Formula & Symmetry & Case & Functional & Remark & Result \\
\hline
TaF$_5$ adsorption on OH- and H-covered Si(100)-2×1, one OH and one H per dimer, all OH on the same side of the row & - & coverage 0.85 per nm², intact & RPBE-D3//r2SCAN+rVV10 & not checked against measurements; counts from the monomer, though the vapour can be largely dimers & E$_{slab}$+ads − E$_{slab}$ − E$_{ads}$,free -1.12 eV \\
the gas-phase dissociative ionization e⁻ + NHEt → C2H5⁺ + NH + 2 e⁻ & - & parent molecule: ethylaminyl radical & CCSD(T)//ωB97X-D3(BJ) & not checked against measurements & thermochemical onset at 0 K 11.38 eV \\
the reaction Mo(C6H6)2* → Mo(cyclo[CCHCHCHCHCH])(C6H6)* + H* on Mo/N-terminated β-Mo2N(001) & - & - & rev-vdW-DF2 & this method missed its lab check & reaction barrier measured from the adsorbed reactant 0.28 eV; E$_{TS}$ − E(gas-phase reactant) -1.42 eV \\
amorphous SiOCN (hydrogen content 11 at.%, cell composition Si$_{40}$O$_{40}$N$_{18}$C$_{10}$H$_{14}$) & - & reaction Si-N + H2O → Si-OH + H-N of one molecule with one Si-N bond, at one 1.73 Å bond picked as typical, with the attacked Si bonded to 2 O, 1 N and 1 C, and the leaving N to 3 Si at angles of 116° and 118° to the bond & PBE0-D3(BJ) on r2SCAN+rVV10 geometries & the glass is a bond-switching model; the attacked bond doesn't fully break; a higher saddle may lie on the way & computed E$_{LUMO}$ − E$_{HOMO}$ at Γ for the TS cell 6.44 eV \\
clean m-HfO$_2$(001) & - & S atom (in C2H5S; bonded to C, and to 2 Hf of the surface) of reacted EtSH (split into C2H5S (on Hf) and H (on O)), coverage 0.95 per nm² & PBEsol ΔSCF on r2SCAN+rVV10 geometries & its lab check passed, but had no case like this; the surface is metastable, as it has a lower form; other products may be lower & S 2p3/2 binding energy (referenced to the vacuum level of the adsorbate-free surface, calibrated to one measured line) 167.44 eV \\
process CH$_2$BrI(g) + e⁻ → CH$_2$I(g) + Br⁺(g) + 2e⁻ & - & - & r2SCAN-D4//ωB97X-D3(BJ) & - & thermochemical onset at 0 K 14.42 eV \\
OSG (SiCOH) with one methyl group per three Si atoms (modeled as Si$_{30}$C$_{10}$O$_{55}$H$_{30}$) & - & one H2O molecule, at one cell's bottleneck, centred 1.86 Å from the nearest atom of the undisturbed glass, closest contact H to O 1.91 Å & PBE0-D3(BJ) on r2SCAN+rVV10 geometries & not checked against measurements; the glass is a bond-switching model & permeation barrier (highest point on the lowest-barrier path through the glass, relative to the free gas) -0.14 eV; bottleneck energy of the easiest diffusion path through the glass, relative to the most stable site 0.36 eV \\
Ta(N(CH3)2)5(NH2) adsorbed on N-terminated ε-TaN(10-11) & - & - & rev-vdW-DF2 & some starts fell apart, so it may be short-lived & net Bader charge of the adsorbate -0.66 e; change in work function due to adsorption of one adsorbate per 1.96 nm² -1.04 eV; ω$_{max}$ of the adsorbate (harmonic) 3407 cm^-1 \\
Mo(110) slab with a single F-for-Mo substitution at 2.1 Å depth & - & F relaxes off the site & rev-vdW-DF2 & metastable, as the impurity lies over 1 eV lower away from the site & perpendicular height of fluorine measured from the outermost atoms of the clean surface -2.85 Å; distance of F from the ideal lattice position 1.04 Å; d$_{min}$(F–Mo) 2.20 Å; atoms-in-molecules (AIM) charge of fluorine -0.78 e; maximum atomic displacement d$_{max}$ in the host 0.16 Å \\
the aqueous cleavage of the Si-N bond of Si(SiH3)(NH2)2-NHSiH3 (a cluster model of silicon-rich nitride) by HF with H3O⁺ & - & 3 further explicit waters, etchant at 1 mol/L, its parts already together, associative path & ωB97M-V/SMD//B3LYP-D4 & this method missed its lab check; the change with temperature is unreliable; probably overstates the barrier, as another protonated group would leave first; ωB97M-V's Si-N barriers are far below those from measured etch rates & ΔG‡(80 °C, largest rise from reactants or any earlier minimum) 37.1 kJ mol⁻¹; lg(k/s⁻¹) per bond from Eyring theory at 80 °C and c(preassociated etchant) = 1 mol/L 7.4 \\
gas-phase formation of W(HCOO)Cl$_5$ and HCl from WCl$_6$ and HCOOH by protonolysis & - & - & transition-state theory with Eckart tunneling on r2SCAN-D4//ωB97X-D3(BJ) & the same calculation in ωB97M-V missed its lab check on rates; part of the path wasn't followed, so the barrier may be higher & log10 k$_{HPL}$ at 100 °C (k in cm³/molecule/s) -27.2; log10 k$_{HPL}$ at 200 °C (k in cm³/molecule/s) -24.4; log10 k$_{HPL}$ at 300 °C (k in cm³/molecule/s) -22.6; log10 k$_{HPL}$ at 400 °C (k in cm³/molecule/s) -21.3 \\
gaseous AlCl(NCO)⁻ & - & singlet, anion of: chloro(isocyanato)aluminium & ωB97X-D3(BJ) & - & Al Hirshfeld charge -0.05 e; Cl Hirshfeld charge -0.42 e; Hirshfeld charge on the isocyanato ligand -0.53 e \\
organosilicate glass (SiCOH) with one methyl group to each Si (modelled as Si22C22O33H66) & - & reaction Si-O + HF → Si-F + H-O of one molecule with one Si-O bond, at one 1.63 Å bond picked as typical, with the attacked Si bonded to 3 O and 1 C, and the leaving O to 2 Si at an angle of 148° to the bond, before the molecule comes & r2SCAN+rVV10 & the glass is a bond-switching model & q$_{Bader}$(attacked Si) 3.15 e; net atomic charge of the leaving O from Bader analysis -1.65 e \\
Rh & Fm-3m & A step (close-packed, with a square microfacet) on the (111) surface, unreconstructed, one layer high, from the vicinal (223) surface with terraces 10.8 Å wide & r2SCAN+rVV10 on rescaled PBEsol geometries & this method missed its lab check; run without spin, though a magnetic state lies lower & energy to form one repeat length of step edge 559 meV; step line energy 208.5 meV/Å \\
cristobalite-like GeSe$_2$ & I$\bar{4}$2d, no. 122 & Mo-for-Ge substitution & r2SCAN+rVV10 & this charge state isn't settled & d$_{min}$(Mo–Se), q = 0 2.42 Å; Mo displacement from the ideal lattice site, charge state 0 0.01 Å; d$_{min}$(Mo–Se), q = -2 2.41 Å; Mo displacement from the ideal lattice site, charge state -2 0.47 Å \\
LuPtP & P-6m2 & r2SCAN structure & PBEsol + Boltzmann transport with a constant relaxation time & the same calculation in r2SCAN missed its lab check on Hall coefficients for a constant mean free path; the lattice has imaginary phonons at 295 K in one or more functionals; a component's sign depends on the scattering that is assumed & weak-field ordinary Hall coefficient at 295 K with the magnetic field along the a axis 0.423 ×10⁻¹⁰ m³/C; R$_H$ (ordinary, B → 0, B ∥ c, T = 295 K, negative if electron-like) 11.7 ×10⁻¹⁰ m³/C; directionally averaged low-field Hall coefficient R$_0$ at T = 295 K 4.19 ×10⁻¹⁰ m³/C \\